Calculated properties

Within PBEsol on rescaled r2SCAN geometries, titanium monosilicide (space group Pnma, #62) is found to have a bulk density of states at the Fermi level of 0.261 states/(eV atom).
Within RPBE on rescaled r2SCAN geometries, ruthenium monosilicide (space group Pm-3m, #221) is found to have a bulk density of states at the Fermi level of 0.135 states/(eV atom).